First-principles data

SnHf₂Si (No. 51)
functional: DFT (r2SCAN)
bulk modulus: 126 GPa

Gd7Cu16MnO32 (P2)
functional: r2SCAN+U
bulk modulus: 164 GPa

NiPd3Au2Al3 (I4mm)
functional: DFT (r2SCAN)
bulk modulus: 166 GPa

Y2NiSi3 (Pmmn)
functional: DFT (r2SCAN)
bulk modulus: 112 GPa

CdSrBa₂NaAsS₃ (No. 160)
functional: DFT (r2SCAN)
bulk modulus: 45 GPa

Cu₄SrK₂O₈ (No. 71)
functional: DFT (r2SCAN)
bulk modulus: 58 GPa

Al₂PtLi₂ (No. 164)
functional: DFT (r2SCAN)
bulk modulus: 48 GPa

CdIn2SiP4 (I-42m)
functional: r2SCAN+rVV10
bulk modulus: 77 GPa

CsAsSe₂ (No. 15)
functional: DFT (r2SCAN)
bulk modulus: 12 GPa

zinc-blende AlAs
functional: DFT (r2SCAN)
bulk modulus: 76 GPa
experiment: bulk modulus 77 GPa (zincblende)

Au6PbSn (P4/nmm)
functional: DFT (PBEsol)
bulk modulus: 84 GPa

Cu₂Pt₅Co₂ (No. 164)
functional: DFT (r2SCAN)
bulk modulus: 228 GPa

Sr7Co16PdO32 (Pm)
functional: r2SCAN+U
bulk modulus: 162 GPa

La₃O₄ (No. 164)
functional: DFT (r2SCAN)
bulk modulus: 91 GPa

Pt₃RuNb₄ (No. 139)
functional: DFT (r2SCAN)
bulk modulus: 250 GPa

Ni2V2O7 (P21/c)
functional: r2SCAN+rVV10
bulk modulus: 122 GPa

AuCu₃P₄N₈ (No. 81)
functional: DFT (r2SCAN)
bulk modulus: 213 GPa

TaLaO₄ (No. 141)
functional: DFT (r2SCAN)
bulk modulus: 117 GPa

Sc2Te2Se (Imm2)
functional: r2SCAN+rVV10
bulk modulus: 42 GPa

Pb2Pa2O7 (Fd-3m)
functional: DFT (r2SCAN)
bulk modulus: 115 GPa

Ni₃CoSi₄ (No. 11)
functional: DFT (r2SCAN)
bulk modulus: 190 GPa

Nb₅Ge₄ (No. 1)
functional: DFT (r2SCAN)
bulk modulus: 170 GPa

PaPdGa4Sb (P4/mmm)
functional: DFT (r2SCAN)
bulk modulus: 99 GPa

Pb12Ti11TcO35F (Fmm2)
functional: DFT (r2SCAN)
bulk modulus: 77 GPa

MgB (No. 194)
functional: DFT (r2SCAN)
bulk modulus: 80 GPa

Mo₂Ti₆Sc₂NaN₁₁ (No. 166)
functional: DFT (r2SCAN)
bulk modulus: 243 GPa

BiSn₂Te (No. 166)
functional: r2SCAN+rVV10
bulk modulus: 51 GPa

NiPb₂F₆ (No. 139)
functional: r2SCAN+U+rVV10
bulk modulus: 84 GPa

Sn₂PdNiZr₂ (No. 115)
functional: DFT (r2SCAN)
bulk modulus: 130 GPa

BiAu₃Pd₄ (No. 139)
functional: r2SCAN+rVV10
bulk modulus: 162 GPa

Zn₂CuSr₃Si₃ (No. 63)
functional: DFT (LDA)
bulk modulus: 64 GPa

SnPt₄ (No. 87)
functional: DFT (r2SCAN)
bulk modulus: 226 GPa